Q: What does DFT (r2SCAN) give for a chlorine-for-oxygen substitution paired with an oxygen monovacancy in tetragonal germanium dioxide (at the global minimum of its migration energy profile) (remark: not checked against measurements)?
A: The relaxation volume (charge +1, Fermi level at the valence band top) is 6.6 Å³ and the relaxation volume (charge +1, Fermi level at the conduction band bottom) is 14.8 Å³.

Task: estimate the DFT (r2SCAN) result for a carbon-for-oxygen substitution paired with a gallium-for-hafnium substitution in HZO (Pc, monoclinic) (chemically ordered alloy, most stable configuration at every charge state) (remark: not checked against measurements).
Answer: relaxation volume (charge -3, Fermi level at the valence band top) 10.1 Å³, relaxation volume (charge -3, Fermi level at the conduction band bottom) 3.8 Å³, slope of the formation energy with tensile biaxial strain in the (001) plane (charge -3, Fermi level at the valence band top) -128 meV/% and slope of the formation energy with tensile strain under uniaxial stress along [100] (charge -3, Fermi level at the valence band top) 34 meV/%

Q: What does DFT (r2SCAN) give for a calcium-for-gallium substitution paired with a lithium-for-gallium substitution in β-gallium oxide (C2/m, monoclinic) (most stable geometry for each charge state) (remark: not checked against measurements)?
A: The relaxation volume (charge -2, Fermi level at the valence band top) is 12.6 Å³ and the relaxation volume (charge -2, Fermi level at the conduction band bottom) is -1.8 Å³.

Q: What does hybrid DFT (HSE06) give for an aluminum-for-zirconium substitution paired with a strontium-for-zirconium substitution in monoclinic zirconia (most stable geometry for each charge state) (remark: not checked against measurements)?
A: The relaxation volume (charge -3, Fermi level at the valence band top) is 8.7 Å³, the relaxation volume (charge -3, Fermi level at the conduction band bottom) is 10.4 Å³, the slope of the formation energy with tensile biaxial strain in the (001) plane (charge -3, Fermi level at the valence band top) is -204 meV/% and the slope of the formation energy with tensile strain under uniaxial stress along [100] (charge -3, Fermi level at the valence band top) is -166 meV/%.

Task: estimate the hybrid DFT (HSE06) result for gallium in an interstitial position in indium phosphide (at the global minimum of its migration energy profile) (remark: the same calculation in r2SCAN missed its lab check).
Answer: relaxation volume (charge +1, Fermi level at the valence band top) 21.9 Å³ and relaxation volume (charge +1, Fermi level at the conduction band bottom) 36.0 Å³

Q: What does hybrid DFT (HSE06) give for an arsenic-on-gallium antisite defect paired with a zinc-for-gallium substitution in gallium arsenide (most stable geometry for each charge state)?
A: The relaxation volume (charge 0) is 6.4 Å³, the slope of the formation energy with tensile biaxial strain in the (001) plane (charge 0) is -33 meV/%, the slope of the formation energy with tensile strain under uniaxial stress along [110] (charge 0, minimum over orientations) is -24 meV/% and the slope of the formation energy with tensile strain under uniaxial stress along [110] (charge 0, maximum over orientations) is -8 meV/%.

Q: What does hybrid DFT (HSE06) give for a gallium-for-aluminum substitution paired with a zirconium-for-aluminum substitution in alpha-alumina (most stable geometry for each charge state) (remark: not checked against measurements)?
A: The relaxation volume (charge -1, Fermi level at the valence band top) is 21.9 Å³, the relaxation volume (charge -1, Fermi level at the conduction band bottom) is 13.7 Å³, the slope of the formation energy with tensile biaxial strain in the (001) plane (charge -1, Fermi level at the valence band top) is -729 meV/% and the slope of the formation energy with tensile strain under uniaxial stress along [100] (charge -1, Fermi level at the valence band top) is -255 meV/%.

Q: What does DD-r2SCAN give for a palladium substitutional in germanium (most stable geometry for each charge state)?
A: The relaxation volume (charge +1, Fermi level at the valence band top) is -0.2 Å³, the relaxation volume (charge +1, Fermi level at the conduction band bottom) is 7.5 Å³, the slope of the formation energy with tensile biaxial strain in the (001) plane (charge +1, Fermi level at the valence band top, minimum over orientations) is -34 meV/%, the slope of the formation energy with tensile biaxial strain in the (001) plane (charge +1, Fermi level at the valence band top, maximum over orientations) is 26 meV/%, the slope of the formation energy with tensile strain under uniaxial stress along [110] (charge +1, Fermi level at the valence band top, minimum over orientations) is -60 meV/% and the slope of the formation energy with tensile strain under uniaxial stress along [110] (charge +1, Fermi level at the valence band top, maximum over orientations) is 26 meV/%.

Q: What does hybrid DFT (HSE06) give for an aluminum-for-silicon substitution paired with a boron-for-silicon substitution in 4H-silicon carbide (most stable geometry for each charge state) (remark: the pair may not be bound; not checked against measurements)?
A: The relaxation volume (charge -2, Fermi level at the valence band top) is -2.2 Å³, the relaxation volume (charge -2, Fermi level at the conduction band bottom) is -3.0 Å³, the slope of the formation energy with tensile biaxial strain in the (001) plane (charge -2, Fermi level at the valence band top) is 122 meV/%, the slope of the formation energy with tensile strain under uniaxial stress along [100] (charge -2, Fermi level at the valence band top, minimum over orientations) is 44 meV/% and the slope of the formation energy with tensile strain under uniaxial stress along [100] (charge -2, Fermi level at the valence band top, maximum over orientations) is 53 meV/%.

Task: estimate the DFT (r2SCAN) result for Nb on Hf's site next to a vacancy of O in monoclinic HfO2 (P21/c) (in its lowest form at each charge) (remark: not checked against measurements).
Answer: relaxation volume (charge 0) -2.7 Å³

Task: estimate the DD-r2SCAN result for a cobalt-for-zinc substitution in zinc-blende ZnS (most stable geometry for each charge state) (remark: not checked against measurements).
Answer: relaxation volume (charge 0) -0.5 Å³, slope of the formation energy with tensile biaxial strain in the (001) plane (charge 0) 2 meV/% and slope of the formation energy with tensile strain under uniaxial stress along [110] (charge 0) 1 meV/%

Task: estimate the DD-r2SCAN result for a fluorine-for-oxygen substitution paired with a strontium-for-lanthanum substitution in A-lanthanum oxide (most stable geometry for each charge state) (remark: not checked against measurements).
Answer: relaxation volume (charge 0) 2.6 Å³, slope of the formation energy with tensile biaxial strain in the (001) plane (charge 0) -69 meV/%, slope of the formation energy with tensile strain under uniaxial stress along [100] (charge 0, minimum over orientations) -23 meV/% and slope of the formation energy with tensile strain under uniaxial stress along [100] (charge 0, maximum over orientations) -9 meV/%

Q: What does DD-r2SCAN give for Se on Si's site next to interstitial Ni in diamond cubic Si (Fd-3m) (in its lowest form at each charge)?
A: The relaxation volume (charge +1, Fermi level at the valence band top) is 10.1 Å³, the relaxation volume (charge +1, Fermi level at the conduction band bottom) is 7.4 Å³, the slope of the formation energy with tensile biaxial strain in the (001) plane (charge +1, Fermi level at the valence band top, minimum over orientations) is -102 meV/%, the slope of the formation energy with tensile biaxial strain in the (001) plane (charge +1, Fermi level at the valence band top, maximum over orientations) is -33 meV/%, the slope of the formation energy with tensile strain under uniaxial stress along [110] (charge +1, Fermi level at the valence band top, minimum over orientations) is -53 meV/% and the slope of the formation energy with tensile strain under uniaxial stress along [110] (charge +1, Fermi level at the valence band top, maximum over orientations) is 1 meV/%.

Q: What does DD-r2SCAN give for a boron-for-magnesium substitution paired with a sodium-for-magnesium substitution in magnesium oxide (most stable geometry for each charge state) (remark: not checked against measurements)?
A: The relaxation volume (charge +1, Fermi level at the valence band top) is 8.3 Å³ and the relaxation volume (charge +1, Fermi level at the conduction band bottom) is 18.7 Å³.

Task: estimate the hybrid DFT (HSE06) result for a magnesium substitutional paired with an oxygen substitutional in cubic diamond (carbon) (most stable geometry for each charge state).
Answer: relaxation volume (charge -2, Fermi level at the valence band top) 12.3 Å³, relaxation volume (charge -2, Fermi level at the conduction band bottom) 10.6 Å³, slope of the formation energy with tensile biaxial strain in the (001) plane (charge -2, Fermi level at the valence band top, minimum over orientations) -769 meV/%, slope of the formation energy with tensile biaxial strain in the (001) plane (charge -2, Fermi level at the valence band top, maximum over orientations) -376 meV/%, slope of the formation energy with tensile strain under uniaxial stress along [110] (charge -2, Fermi level at the valence band top, minimum over orientations) -465 meV/% and slope of the formation energy with tensile strain under uniaxial stress along [110] (charge -2, Fermi level at the valence band top, maximum over orientations) -148 meV/%

Task: estimate the hybrid DFT (HSE06) result for a manganese-for-gallium substitution paired with hydrogen in an interstitial position in gallium nitride (most stable geometry for each charge state) (remark: not checked against measurements).
Answer: relaxation volume (charge 0) 9.2 Å³, slope of the formation energy with tensile biaxial strain in the (001) plane (charge 0) -171 meV/% and slope of the formation energy with tensile strain under uniaxial stress along [100] (charge 0) -58 meV/%

Q: What does DD-r2SCAN give for a carbon-for-oxygen substitution paired with a germanium-for-silicon substitution in low quartz (silica) (most stable geometry for each charge state) (remark: not checked against measurements)?
A: The relaxation volume (charge -2, Fermi level at the valence band top) is 10.2 Å³, the relaxation volume (charge -2, Fermi level at the conduction band bottom) is -31.1 Å³, the slope of the formation energy with tensile biaxial strain in the (001) plane (charge -2, Fermi level at the valence band top) is -48 meV/%, the slope of the formation energy with tensile strain under uniaxial stress along [100] (charge -2, Fermi level at the valence band top, minimum over orientations) is -48 meV/% and the slope of the formation energy with tensile strain under uniaxial stress along [100] (charge -2, Fermi level at the valence band top, maximum over orientations) is 20 meV/%.

Task: estimate the DFT (PBEsol) result for bromine in an interstitial position in cubic boron arsenide (at the global minimum of its migration energy profile) (remark: not checked against measurements).
Answer: relaxation volume (charge +1, Fermi level at the valence band top) 28.0 Å³ and relaxation volume (charge +1, Fermi level at the conduction band bottom) 26.9 Å³

Task: estimate the DFT (r2SCAN) result for helium hopping between interstitial positions in dititanium nitride (P4<sub>2</sub>/mnm, tetragonal) (highest TS for [001] diffusion, He coordination: 4 Ti + 1 N) (remark: rough, from a coarse k-mesh).
Answer: relaxation volume 3.1 Å³

Task: estimate the DFT (r2SCAN) result for a magnesium-for-scandium substitution paired with an oxygen monovacancy in cubic scandium oxide (most stable geometry for each charge state) (remark: not checked against measurements).
Answer: relaxation volume (charge -1, Fermi level at the valence band top) -0.7 Å³, relaxation volume (charge -1, Fermi level at the conduction band bottom) -2.0 Å³, slope of the formation energy with tensile biaxial strain in the (001) plane (charge -1, Fermi level at the valence band top, minimum over orientations) 2 meV/%, slope of the formation energy with tensile biaxial strain in the (001) plane (charge -1, Fermi level at the valence band top, maximum over orientations) 20 meV/%, slope of the formation energy with tensile strain under uniaxial stress along [110] (charge -1, Fermi level at the valence band top, minimum over orientations) -3 meV/% and slope of the formation energy with tensile strain under uniaxial stress along [110] (charge -1, Fermi level at the valence band top, maximum over orientations) 14 meV/%

Task: estimate the DFT (r2SCAN) result for argon in an interstitial position in palladium (Fm-3m, cubic) (other low-lying configuration, Ar substitutes for a kicked-out Pd, 13 Pd nearest neighbours, distorted Pd sublattice, 0.06 Å off the nearest ideal Pd site) (remark: run without spin, though r2SCAN would give the crystal moments; rough, from a coarse k-mesh).
Answer: relaxation volume 39.5 Å³

Task: estimate the DD-r2SCAN result for a silver-for-zinc substitution paired with a sodium-for-zinc substitution in zinc oxide (most stable geometry for each charge state) (remark: not checked against measurements).
Answer: relaxation volume (charge 0) 11.7 Å³, slope of the formation energy with tensile biaxial strain in the (001) plane (charge 0) -151 meV/%, slope of the formation energy with tensile strain under uniaxial stress along [100] (charge 0, minimum over orientations) -52 meV/% and slope of the formation energy with tensile strain under uniaxial stress along [100] (charge 0, maximum over orientations) -20 meV/%

Q: What does DFT (r2SCAN) give for a nickel-for-silicon substitution in zinc-blende SiGe (F-43m, cubic) (chemically ordered alloy, most stable configuration at every charge state) (remark: the same atoms are lower as another defect; the spin is unsure; not checked against measurements)?
A: The relaxation volume (charge 0) is -4.4 Å³, the slope of the formation energy with tensile biaxial strain in the (001) plane (charge 0, minimum over orientations) is -39 meV/%, the slope of the formation energy with tensile biaxial strain in the (001) plane (charge 0, maximum over orientations) is 65 meV/%, the slope of the formation energy with tensile strain under uniaxial stress along [110] (charge 0, minimum over orientations) is -19 meV/% and the slope of the formation energy with tensile strain under uniaxial stress along [110] (charge 0, maximum over orientations) is 31 meV/%.

Task: estimate the DFT (r2SCAN) result for P trapped at a vacancy of Rh in RhAl (Pm-3m) (P next to 8 Al and 6 Rh) (remark: rough, from a coarse k-mesh).
Answer: relaxation volume 3.4 Å³